formula; symmetry; case; theory; remark; result
4H-silicon carbide; -; Mg-Si pair (Mg_Si–Si_C), 4H polytype, charge +1, spin 1/2, on the hexagonal site of Si and the quasi-cubic site of C, about Cs symmetry, nucleus: C with 4 Si at 1.86 to 1.90 Å, 3.44 Å from the atom with the most spin, mean of 2 alike; r²SCAN on HSE06 geometries; this charge is never the stable one; net spin on the atom (in its Voronoi cell) 0.021 electrons
monoclinic HfO2; P21/c; Al on Hf's site next to interstitial Cu, charge +3, spin 1/2, about C1 symmetry, nucleus: Hf with 7 O at 2.02 to 2.21 Å, 2.18 Å from the atom with the most spin; HSE; -; "net spin on the atom (in its Voronoi cell) -0.011 electrons; net p spin on the atom (in its PAW sphere) -0.001 electrons; net d spin on the atom (in its PAW sphere) -0.011 electrons"
diamond cubic silicon; #227; Au-Te pair (Au_Si–Te_Si), charge +1, spin 1, about C3v symmetry, nucleus: Te with 3 Si at 2.57 Å and 1 Au at 2.74 Å, part of the defect, 2.74 Å from the atom with the most spin; PBEsol on HSE06 geometries; the ground state is unsure; net spin on the atom (in its Voronoi cell) 0.018 electrons